We ran r2SCAN on a neutral vacancy on the gallium sublattice in Ga6Y2La (space group P-31m) (27 atoms per supercell) and found that its mean outward shift of the defect site's first shell of neighbours is -0.182 Å and its largest shift of a host atom is 0.276 Å.
We ran r2SCAN on a neutral Pt-on-Ni antisite (site 1 of 2) in FePtPdNi (space group Amm2) (32-atom cell) and found that its mean outward shift of the defect site's first shell of neighbours is 0.046 Å and its largest shift of a host atom is 0.080 Å.
We ran r2SCAN on a neutral Cd vacancy in KCdFCl2 (space group P21/m) (30-atom cell) and found that its mean outward shift of the defect site's first shell of neighbours is -1.639 Å and its largest shift of a host atom is 3.269 Å.
When a neutral I vacancy in La2PbI2 (space group P-3m1) (35-atom cell) is calculated with r2SCAN+D3(BJ), the mean outward shift of the defect site's first shell of neighbours is 0.139 Å and the largest shift of a host atom is 0.140 Å.
When a neutral Zn vacancy (site 3 of 7) in MgZn7S7Te (space group P1) (32-atom cell) is calculated with r2SCAN, the mean outward shift of the defect site's first shell of neighbours is -0.248 Å and the largest shift of a host atom is 0.911 Å.
We ran r2SCAN on a neutral vacancy on the aluminum sublattice (site 2 of 3) in Al4AgPd3Y2 (space group P-4m2) (30 atoms per supercell) and found that its mean outward shift of the defect site's first shell of neighbours is -0.230 Å and its largest shift of a host atom is 0.232 Å.
When a neutral vacancy on the manganese sublattice in Ni5Mn2Si (space group Pbam) (32 atoms per supercell) is calculated with PBEsol, the mean outward shift of the defect site's first shell of neighbours is -0.040 Å and the largest shift of a host atom is 0.093 Å.
When a neutral vacancy on the indium sublattice (next to 12 In) in ordered In0.875Al0.125 (space group Fm-3m) (32 atoms per supercell) is calculated with r2SCAN, the mean outward shift of the defect site's first shell of neighbours is -0.104 Å and the largest shift of a host atom is 0.104 Å.